## MgTi4N5 (Immm), (001) surface, 22.4 Å film
BEEF-vdW results
density of states within about 0.2 eV of the Fermi energy: 0.407 states/eV per atom

## VWPd4 (P4/mmm), (110) surface, 5.8 Å film
DFT-HSE06 results
density of states within about 0.2 eV of the Fermi energy: 0.546 states/eV per atom

## NiPo (P63/mmc), (10-10) surface, 7.2 Å film
DFT-PBEsol results
remark: doubtful
density of states within about 0.2 eV of the Fermi energy: 0.690 states/eV per atom

## Ag2CuSnSe4 (I-4), (100) face, 5.9 Å film
DFT-PBEsol results
density of states within about 0.2 eV of the Fermi energy: 0.531 states/eV per atom

## Sr2CaMg3 (P4/mmm), (110) face, 11.5 Å film
DFT-PBEsol results
density of states within about 0.2 eV of the Fermi energy: 0.972 states/eV per atom

## Y4Au3Zn (P4/mmm), (110) surface, 12.6 Å film
r²SCAN+SOC results
density of states within about 0.2 eV of the Fermi energy: 0.689 states/eV per atom

## Sc3RhCo2 (P4/mmm)
DFT-PBEsol results
remark: doubtful
density of states within about 0.2 eV of the Fermi energy: 0.413 states/eV per atom

## CoPdNi (C2/m), (100) face, 5.3 Å film
r²SCAN+rVV10 results
density of states within about 0.2 eV of the Fermi energy: 0.882 states/eV per atom
electron spin polarization in an energy window around EF: -70.22 %
highest spin magnetic moment among all atomic sites: 2.152 μB